We ran transition-state theory on r2SCAN+rVV10 (no better than guessing on published processes) on the initial uptake of pentakis(dimethylamido)tantalum after the inhibitor aniline (100 Pa; a full layer wherever it stays) on bare Ru(0001) as against amorphous SiO2 with 4.1 × 10¹⁴ OH/cm² (precursor partial pressure 10 Pa) (remark: this method missed its lab check on sticking probabilities; first steps on ideal surfaces, not a film's selectivity; one patch of a glass that a learned potential made; the slab has a lower form; this approach missed its lab check on selectivity; uptake on Ru(0001) may be too high) and found that its orders of magnitude by which uptake on Ru(0001) is faster than on SiO2 at 150 °C is -3.9, its orders of magnitude by which uptake on Ru(0001) is faster than on SiO2 at 250 °C is -5.1 and its orders of magnitude by which uptake on Ru(0001) is faster than on SiO2 at 350 °C is -5.9.